{"formula": "Ag1 Al2 Cu1 S1 Te3", "sg": "P1, #1", "xc": "HSE06", "formation enthalpy [eV/atom]": -0.58}
{"formula": "TaCoNi2", "case": "(100) film, about 7 Å thick", "xc": "HSE06", "WF [eV]": 4.43}